| Compound | Case | Method | Remark | Only stable charge state within the gap of amorphous In2O3 [e] |
|---|---|---|---|---|
| C on O's site with added H near the interface of amorphous HfO2 on amorphous In2O3 | 2.3 Å into the amorphous In2O3 from interface 1 | HISS | one site in one model; shallow levels aren't counted; the passivant doesn't stay bonded at the defect; includes a wider rearrangement of the stack; its depth differs with its charge | 7 |